First-principles data

Task: estimate the PBEsol on HSE06 geometries result for the (B_{Ga} + Mg_{Ga}) complex in α-GaN (charge 0, spin 1/2, about C1 symmetry, nucleus: Ga with 4 N at 1.92 to 1.94 Å, 1.94 Å from the atom with the most spin).
Answer: ⁶⁹Ga quadrupolar coupling constant CQ 8.84 MHz and spin-up minus spin-down electron count in the atom's Voronoi cell 0.001 electrons

Q: What does PBEsol ΔSCF on r2SCAN+rVV10 geometries give for a surface Hf atom (bonded to 6 O, and to 2 F of the adsorbate; 0.8 Å below the adsorbate-free surface's top heavy atom) beside the adsorbed product of the step WF5* → WF4* + F* (earlier: WF6 dissociates at its bond to F) on clean monoclinic HfO2(-111) surface (coverage 0.76 × 10¹⁴ cm⁻²) (remark: its lab check passed, but had no case like this; its calibration, in a metal, may not carry over; the product may have lower forms; less sure for a transition metal in a compound)?
A: The binding energy Eb of the hafnium 4f7/2 level with respect to the vacuum level of the surface without adsorbates (calibrated to one measured line) is 21.68 eV.

Q: What does ωB97M-V/C-PCM//B3LYP-D4 give for HF2⁻-induced splitting of Ga(OH)2(H2O)-NHGa(OH)2(H2O) (GaN model cluster) at its Ga–N bond under aqueous conditions (3 extra explicit H2O, [etchant] = 1 M, incoming ligand coordinates to the metal first) (remark: this method missed its lab check; the metal has fewer neighbors than in many solids, so may react far more easily than its film; the metal may hold too few waters; ωB97M-V's barriers on metals are below measured ones; forms with a further bridge, which can be much lower, were left out)?
A: The Gibbs free energy of activation ΔG‡ at 25 °C for the greatest climb from the reactants or any previously reached minimum is 46.7 kJ mol⁻¹ and the log10(k_Eyring/s⁻¹) per bond at 25 °C with 1 mol/L etchant is 4.6.

Task: estimate the r2SCAN meta-GGA result for Br migration by the interstitial mechanism in zinc-blende ZnS (F-43m) (path: the lowest for long-range travel, charge +1) (remark: not checked against measurements).
Answer: migration energy 0.85 eV, migration volume (positive if pressure raises the barrier) -1.6 Å3, biaxial strain sensitivity of the activation energy for migration, (001) plane, tension positive, signed minimum over orientations -27 meV/%, highest slope of migration energy vs. tensile biaxial strain in the (001) plane among hop orientations 73 meV/%, min. dE_m/dε over orientations (uniaxial stress ∥ [110], tensile ε > 0) -17 meV/% and highest change in migration barrier per unit tensile strain over all orientations, uniaxial stress along [110] 43 meV/%

Q: What does rev-vdW-DF2 with HSE06 band edges give for a Pt_{Al} center in ScAl7N8 (Cm, monoclinic) (ordered compound, not a random alloy, Wyckoff site 2a, 4 × N at d_avg = 1.91 Å, Δμi = 0 for every element i (relative to the pure element)) (remark: not checked against measurements)?
A: The E_form (EF at midgap) is 6.96 eV and the defect charge state q (EF at midgap) is 0.00 e.

Q: What does r2SCAN ΔSCF give for a W atom (bonded to 2 O at 2.08 to 2.11 Å and 8 W at 2.74 to 3.40 Å; 2.4 Å from the defect's centre; in the electrode's outer plane that the polarization points towards) at an O vacancy (2.1 Å into the orthorhombic Hf0.5Zr0.5O2 from the electrode's outer plane that the polarization points towards) in a stack of W(001)/Hf0.5Zr0.5O2 (orthorhombic)/W(001) + 6.0 O/nm² (remark: atoms' shifts narrowly missed their lab check; one small model of the interface; the stack has a lower, rebuilt form)?
A: The ΔEB(W 4f) relative to the same atom in the defect-free system is -0.17 eV.

Task: estimate the DD-RSH-CAM result for Ga on Ge's site in Ge4Se3S (P-1) (an ordered alloy, on the 2i site with 1 S + 2 Se neighbours at a mean 2.53 Å) (remark: a charge may not be stable; this method missed its lab check on levels).
Answer: zero-phonon line energy E_ZPL for capture of an electron by the defect with charge 0 0.90 eV

Task: estimate the r2SCAN-D4/SMD//B3LYP-D4 result for the aqueous reaction HOCl + SiH(SiH3)(OSiH3)2 → HCl + Si(OH)(SiH3)(OSiH3)2 (undissociated molecules at 1 mol/L in pure water, no explicit solvent) (remark: checked against only a few measurements).
Answer: reaction free energy at 25 °C -365.2 kJ mol⁻¹

Q: What does r2SCAN meta-GGA give for an O vacancy near the interface of the (001) face of monoclinic ZrO2 on amorphous SiO2 (3.5 Å into the amorphous SiO2 from interface 2, at a site bonded to 2 Si, Fermi level at the VBM of monoclinic ZrO2, against O2 molecules) (remark: one site in one model; a nearby site is lower; a lower state of another sort isn't counted; includes a wider rearrangement of the stack; not checked against measurements)?
A: The ΔHf (q = +2) is 2.28 eV.

Task: estimate the DFT (PBEsol) result for H migration along the Σ9 (114)[1-10] symmetrical tilt grain boundary in fcc Ir (remark: the same calculation in r2SCAN missed its lab check).
Answer: segregation energy relative to the most stable site in bulk Ir (negative = favourable) -0.77 eV

Q: What does PBEsol ΔSCF on HSE06 geometries give for a Ga atom (bonded to 2 O at 1.78 to 2.12 Å and 2 N at 1.93 to 1.94 Å; 2.1 Å from the defect's centre; 0.6 Å into the GaN from the interface) at an N vacancy (charge +1; 0.6 Å into the GaN from the interface) in a stack of SiO2 on GaN(1-100) (remark: atoms' shifts narrowly missed their lab check; one small model of the interface; atoms move off their sites)?
A: The Ga 2p BE shift (reference: mean line position inside defect-free GaN) is 1.13 eV, the ΔE_init(Ga 2p) relative to the mean binding energy inside defect-free GaN is 0.73 eV and the screening contribution to the Ga 2p core-level shift, referenced to the average inside the GaN without the defect is 0.40 eV.

Task: estimate the rev-vdW-DF2 result for the band of the antisymmetric Si-C stretch of CH3 bonded to Si (mixed with the rock of CH3 bonded to Si; one mode per cell) at the reacting site after the step O-H* + SiMe3(NMe2) → O-SiMe3* + HNMe2 on α-cristobalite SiO2(101) with OSi(CH3)3 and OH surface densities of 2.4 and 2.4 nm⁻², respectively (lateral cell size 1.6 nm²) (remark: such values missed their lab check in r2SCAN+rVV10; one of several forms of this termination; the product may have lower forms).
Answer: harmonic wavenumber 685 cm^-1